With r2SCAN on r2SCAN+rVV10 geometries, we obtain for a C atom (in CHO2; bonded to H and 2 O) of reacted HCOOH (split into CHO2 (on Hf) and H (on O)) on bare monoclinic HfO2(-111) (coverage 0.76 per nm²) (remark: other products may be lower) an atoms-in-molecules (AIM) charge on C in the ground state of 1.66 e. Calculations on a C atom (bonded to 3 F, and to Ir of the surface) of intact adsorbed CF3 on clean Ir(111) (coverage 0.98 per nm²) with r2SCAN on r2SCAN+rVV10 geometries yield an atoms-in-molecules (AIM) charge on C in the ground state of 1.69 e, a C Bader charge (core-hole state, incl. hole charge) of 0.89 e and a change in adsorbate Bader electron population from the ground state to the core-hole state (overestimates electron transfer) of 0.68. With r2SCAN on r2SCAN+rVV10 geometries, we obtain for a C atom (bonded to H and 2 C; one of 3 alike) of intact adsorbed pyridine on clean Si(100)-p(2×2) with buckled dimers (coverage 0.85 per nm²) an atoms-in-molecules (AIM) charge on C in the ground state of 0.09 e and a range of initial-state C 1s core-level shifts among like atoms (max − min) of 0.28 eV. Calculations on a C atom (in C4H11OSi; bonded to 2 H, O and C) of the adsorbed product of the step O-H* + SiMe3(OEt) → O-SiMe2(OEt)* + CH4 on α-cristobalite SiO2 (101) with silanol number αOH = 4.9 nm⁻² (single silanols) (coverage 0.61 per nm²) with r2SCAN on r2SCAN+rVV10 geometries (remark: the product may have lower forms) yield an atoms-in-molecules (AIM) charge on C in the ground state of 0.50 e, a C Bader charge (core-hole state, incl. hole charge) of -0.58 e and a change in adsorbate Bader electron population from the ground state to the core-hole state (overestimates electron transfer) of 0.08. With r2SCAN on r2SCAN+rVV10 geometries, we obtain for a C atom (bonded to 3 C and Ru; one of 3 alike) of intact adsorbed (2,4-dimethylpentadienyl)(ethylcyclopentadienyl)ruthenium on clean W(110) (coverage 0.88 per nm²) (remark: partly dissociated, with a bond stretched by over 18%) an atoms-in-molecules (AIM) charge on C in the ground state of -0.07 e, a C Bader charge (core-hole state, incl. hole charge) of -1.15 e, a change in adsorbate Bader electron population from the ground state to the core-hole state (overestimates electron transfer) of 0.85 and a range of initial-state C 1s core-level shifts among like atoms (max − min) of 0.35 eV. With r2SCAN on r2SCAN+rVV10 geometries, we obtain for a C atom (bonded to 2 O, and to O of the surface) of intact adsorbed CO2 on pristine surface of amorphous InGaZnO4 (coverage 0.86 per nm²) (remark: one small patch, and a learned potential made the glass; a bond of the surface opens; less sure, as electrons probably drifted into a level that the hole pulls down) a C Bader charge (core-hole state, incl. hole charge) of 0.94 e and a change in adsorbate Bader electron population from the ground state to the core-hole state (overestimates electron transfer) of 1.00. With r2SCAN on r2SCAN+rVV10 geometries, we obtain for a C atom (bonded to 3 H and C; C-C 1.50 Å; one of 3 alike) of intact adsorbed Si(OEt)4 on bare Ru(0001) (coverage 0.99 per nm²) an atoms-in-molecules (AIM) charge on C in the ground state of 0.01 e and a range of initial-state C 1s core-level shifts among like atoms (max − min) of 0.12 eV. Calculations on a C atom (bonded to H and 2 N; C-N 1.32 to 1.34 Å) of intact adsorbed 1,2,4-triazole on bare TiN(100) surface (coverage 0.86 per nm²) with r2SCAN on r2SCAN+rVV10 geometries yield an atoms-in-molecules (AIM) charge on C in the ground state of 1.08 e. With r2SCAN on r2SCAN+rVV10 geometries, we obtain for a C atom (in C4H13AlN; bonded to 3 H and N; one of 2 alike) of reacted AlH3(NEtMe2) (split into C4H13AlN (on Cu) and H (on Cu)) on clean Cu(111) (coverage 1.14 per nm²) (remark: other products may be lower) an atoms-in-molecules (AIM) charge on C in the ground state of 0.30 e and a range of initial-state C 1s core-level shifts among like atoms (max − min) of 0.15 eV. With r2SCAN on r2SCAN+rVV10 geometries, we obtain for a C atom (bonded to H, 2 C and Hf) of intact adsorbed HfCp(NMe2)3 on bare RuAl(110) surface (coverage 1.00 per nm²) (remark: partly dissociated, with a bond stretched by over 18%; at best metastable, as a reacted form is lower) an atoms-in-molecules (AIM) charge on C in the ground state of -0.52 e, a C Bader charge (core-hole state, incl. hole charge) of -1.24 e and a change in adsorbate Bader electron population from the ground state to the core-hole state (overestimates electron transfer) of 0.77. Calculations on the (F_C–N_C) defect complex in 4H-silicon carbide (P6_3mc, #186) (4H polytype, charge 0, on the C site with 4 Si at 1.89 Å and the C site with 4 Si at 1.88 to 1.90 Å) with DFT (r2SCAN) yield a net atomic charge from Bader analysis for one C atom 3.6 Å from the center of the defect of -2.67 e, a net atomic charge from Bader analysis for one C atom 3.9 Å from the center of the defect of -2.75 e, a net atomic charge from Bader analysis for one C atom 4.4 Å from the center of the defect of -2.74 e, a net atomic charge from Bader analysis for one C atom 4.5 Å from the center of the defect of -2.74 e and a net atomic charge from Bader analysis for one C atom 4.6 Å from the center of the defect of -2.66 e. Calculations on a C atom (bonded to 3 H and C; C-C 1.50 Å; one of 2 alike) of gaseous (2,4-dimethylpentadienyl)(ethylcyclopentadienyl)ruthenium (Ru(EtCp)(dmpd)) (isolated molecule) with r2SCAN on r2SCAN+rVV10 geometries yield an atoms-in-molecules (AIM) charge on C in the ground state of 0.14 e and a C Bader charge (core-hole state, incl. hole charge) of -1.10 e. Calculations on a C atom (in C2H5; bonded to 2 H and C, and to Si of the surface) of reacted ZnEt2 (split into C2H5Zn (on N and Si) and C2H5 (on Si)) on bare (0001) β-Si3N4 (coverage 0.67 per nm²) with r2SCAN on r2SCAN+rVV10 geometries (remark: the surface is metastable, as it has a lower form; other products may be lower) yield an atoms-in-molecules (AIM) charge on C in the ground state of -0.66 e, a C Bader charge (core-hole state, incl. hole charge) of -1.38 e and a change in adsorbate Bader electron population from the ground state to the core-hole state (overestimates electron transfer) of 0.22. With r2SCAN on r2SCAN+rVV10 geometries, we obtain for a C atom (bonded to 2 C and N, and to Mo of the surface; C-C 1.41 to 1.45 Å, C-N 1.43 Å, C-surface Mo 2.47 Å) of intact adsorbed benzotriazole on bare Mo(110) (coverage 0.89 per nm²) an atoms-in-molecules (AIM) charge on C in the ground state of 0.17 e, a C Bader charge (core-hole state, incl. hole charge) of -0.88 e and a change in adsorbate Bader electron population from the ground state to the core-hole state (overestimates electron transfer) of 0.89. With r2SCAN on r2SCAN+rVV10 geometries, we obtain for a C atom (in C6H18HfN3; bonded to 3 H and N; C-N 1.46 Å) of the adsorbed product of the step Hf(NMe2)4 → Hf(NMe2)3* + NMe2* on bare AlN(10-10) surface (coverage 1.08 per nm²) (remark: the product may have lower forms) an atoms-in-molecules (AIM) charge on C in the ground state of 0.34 e, a C Bader charge (core-hole state, incl. hole charge) of -0.79 e and a change in adsorbate Bader electron population from the ground state to the core-hole state (overestimates electron transfer) of 0.18. Calculations on a C atom (bonded to N and 3 C; C-N 1.50 Å, C-C 1.52 to 1.53 Å) of intact adsorbed W(NtBu)2(NMe2)2 on clean (0001)-oriented α-Al2O3 surface (coverage 0.73 per nm²) with r2SCAN on r2SCAN+rVV10 geometries yield an atoms-in-molecules (AIM) charge on C in the ground state of 0.37 e, a C Bader charge (core-hole state, incl. hole charge) of -0.70 e and a change in adsorbate Bader electron population from the ground state to the core-hole state (overestimates electron transfer) of 0.15. Calculations on an additional C atom in a-W2N (in one cell, at the most stable site, with nearby atoms W 2.12, W 2.14, W 2.16, W 2.17, W 2.18, W 2.19 Å away) with DFT (r2SCAN) (remark: a learned potential made the glass) yield a C Bader charge of -1.68 e, a C partial volume (approx.) of 4.0 Å³ and a maximum host-atom displacement d_max (found for tungsten) of 0.14 Å. Calculations on a C atom (bonded to H and C, and to Si and Co of the surface; one of 2 alike) of intact adsorbed C2H2 on adsorbate-free CoSi2(111) cut to expose an intact Si-Co-Si sandwich layer (coverage 0.91 per nm²) with r2SCAN on r2SCAN+rVV10 geometries yield an atoms-in-molecules (AIM) charge on C in the ground state of -0.79 e, a C Bader charge (core-hole state, incl. hole charge) of -1.46 e and a change in adsorbate Bader electron population from the ground state to the core-hole state (overestimates electron transfer) of 0.81.